Calculated properties

Q: What does HISS give for interstitial O near the interface of amorphous ZrO2 on amorphous Al2O3 (2.7 Å into the amorphous Al2O3 from interface 1, bonded to 1 Al + 1 O at charge +2, bonded to 2 Al + 1 Zr at charge -2) (remark: one site in one model; the same calculation in HSE06 missed its lab check)?
A: The Fermi level above the amorphous ZrO2 VBM at which charge states +2 and 0 have equal formation energy is 1.82 eV.

Task: estimate the B2GP-PLYP-D3(BJ)//ωB97X-D3(BJ) result for the gas-phase ion-pair formation e⁻ + Mn(iPr-amd)2 → Mn(iPr-amd)⁺ + iPr-amd⁻ + e⁻ (iPr-amd: N,N'-diisopropylacetamidinato) (remark: not checked against measurements).
Answer: 0 K thermochemical threshold energy 8.05 eV

Q: What does r²SCAN+rVV10 give for the reaction O-SnBr3* + H2O → O-SnBr2(OH)* + HBr (co-reactant's ligand exchange; following O-H* + SnBr4 → O-SnBr3* + HBr; the grafted Sn is bonded to three O of the surface) on amorphous InGaZnO4 surface bearing 6.9 OH groups per nm² (1.16 nm² surface cell) (remark: one patch of a glass that a learned potential made; other bonds change too; the saddle may be that of another motion)?
A: The ZPE shift of the forward reaction barrier, from the adsorbed state is -0.13 eV and the ZPE correction to the apparent activation barrier, measured from the separated reactants is -0.04 eV.

Task: estimate the DFT (r2SCAN) result for a complex of a substitutional In impurity at the Ga site and a substitutional B impurity at the Ga site in wurtzite gallium nitride (charge 0, C1 symmetry, atom: the defect's B, with 4 N as neighbours) (remark: the defect has a further local mode, which wasn't calculated).
Answer: on-site force constant along the stiffest axis (all other atoms fixed) 18.2 eV/Å², on-site force constant along the intermediate principal axis (all other atoms fixed) 15.6 eV/Å² and on-site force constant along the softest direction (all other atoms fixed) 14.3 eV/Å²

Task: estimate the optB88-vdW on rev-vdW-DF2 geometries result for an ordered monolayer of C6H6O (R-OH → RO* + H*, R = phenyl, H* on a surface anion) on clean AlN(10-10) surface (1-molecule cell, 3.24 molecules/nm²) (remark: not checked against measurements).
Answer: average reaction energy per adsorbate (uncoated surface and gas as reference, negative = favourable) -4.10 eV

Task: estimate the RPBE//rev-vdW-DF2 result for SiH3OCH3* scission to SiH2OCH3* + H* on Si-terminated ZrSi2 (021) (axis convention c < a < b) (remark: the reactant is unbound in this method, so this means little).
Answer: E_a from the adsorbed reactant 0.25 eV

Q: What does harmonic transition-state theory on rev-vdW-DF2 give for the reaction Co(tmeda)Cl2* → Co(CH3N(CH2)CH2CH2N(CH3)CH3)Cl2* + H* on Co/Si-terminated CoSi(100) precovered with 5.1 CH3 per nm² (1.56 nm² cell, tmeda: tetramethylethylenediamine) (remark: this method missed its lab check on clean surfaces' barriers; the barrier may be too low, as DFT didn't follow the whole path; may be too fast, as any rise to the separated fragments isn't counted)?
A: The log10(k_1/s⁻¹), forward step, T = 200 °C is -3.0, the log10(k_1/s⁻¹), forward step, T = 300 °C is -0.1, the log10(k_1/s⁻¹), forward step, T = 400 °C is 1.9 and the decadic logarithm of the reactive sticking coefficient at 300 °C in the absence of blocking by the layer is -3.2.

Q: What does LAK on r²SCAN geometries give for a Zn atom (bonded to 4 O; 3.34 Å from the defect) at an O vacancy with one H 2.5 Å away (charge -1; as H on metal; the missing O was bonded to 1 Ga and 2 Zn; the metals nearest to the vacant site are Ga at 1.6 Å, Zn at 1.7 Å, Zn at 2.2 Å, Ga at 2.9 Å and Ga at 3.3 Å) in amorphous Ga-Zn oxide (Ga:Zn = 1:1) (remark: such values missed their lab check; a learned potential made the glass; metals trap two of the electrons)?
A: The C_Q(⁶⁷Zn) is 21.4 MHz.